DFT results

When ordered Sn0.2Si0.8C (space group #160) ((10-10) plane strained biaxially by +2%, remaining dimensions unchanged) is calculated with GFN1-xTB (tight binding) (remark: doubtful), the mean electron effective mass is 0.48 electron masses.

We ran PBEsol on TiHfLaKO6 (space group #216) and found that its mean electron effective mass is 0.60 electron masses.

When Cs3AuS (space group P63/mmc) is calculated with r2SCAN, the mean electron effective mass is 0.60 electron masses.

We ran WC+SOC on cubic perovskite ZnRbF3 (biaxial ε∥ = +0.5%, (111) plane) and found that its mean electron effective mass is 0.41 electron masses.

We ran PBE on CaLi2SiO4 (space group #121) (pressurized to 5 GPa) and found that its mean electron effective mass is 0.50 electron masses.

We ran LDA on ordered CuGa0.5Al0.5O2 (space group #12) and found that its mean electron effective mass is 0.53 electron masses.

We ran LDA on AlScIn2O6 (space group #8) (ε = -3% along [100], all other strain components zero) and found that its mean electron effective mass is 0.30 electron masses.

When SnCdO2 (space group #11) is calculated with PBE, the mean electron effective mass is 0.21 electron masses.

When In4GaAlN6 (space group Cm) (-1.2% uniaxial strain along [100]) is calculated with r2SCAN, the mean electron effective mass is 0.11 electron masses.

We ran PBEsol on Zn3S2Te (space group P3m1) (remark: doubtful: the gap is so narrow that the bands may be inverted) and found that its mean electron effective mass is 0.11 electron masses.

We ran PBEsol on Cd2CaP2 (space group #164) and found that its mean electron effective mass is 0.11 electron masses.

When Al3Sc2B3N8 (space group #6) (pressurized to 8 GPa) is calculated with mBJ, the mean electron effective mass is 1.69 electron masses.

When TiPb9O11 (space group #75) ((001) plane strained biaxially by -2.25%, remaining dimensions unchanged) is calculated with LDA, the mean electron effective mass is 0.47 electron masses.

When Mg2TiSnO6 (space group R3) (-3.6% biaxial strain in the (10-10) plane) is calculated with PBEsol, the mean electron effective mass is 0.80 electron masses.

When layered NbLiO2 (biaxial ε∥ = -1%, (11-20) plane) is calculated with PBEsol, the mean electron effective mass is 1.40 electron masses.

When kyawthuite (BiSbO4) (+2.4% shear deformation between [010] and [001]) is calculated with PBEsol+D3(BJ), the mean electron effective mass is 0.72 electron masses.